W₀.₅Mo₀.₅S₂/PtSeS vdW heterojunction / r2SCAN+rVV10 with HSE06 band edges (remark: this method failed a lab check: barrier for holes) / VBO (PtSeS − W0.5Mo0.5S2) -0.654 eV
GeI₂/CdI₂ vdW heterojunction / r2SCAN+rVV10 with HSE06 band edges (remark: this method failed a lab check: barrier for holes) / VBO (CdI₂ − GeI₂) -0.411 eV
ZnPS₃/GeS vdW heterojunction / r2SCAN+rVV10 with HSE06 band edges (remark: this method failed a lab check: barrier for holes) / VBO (GeS − ZnPS₃) 1.30 eV
MgBr₂/ZrSeS vdW heterojunction / r2SCAN+rVV10 with HSE06 band edges (remark: this method failed a lab check: barrier for holes) / VBO (ZrSeS − MgBr₂) 1.78 eV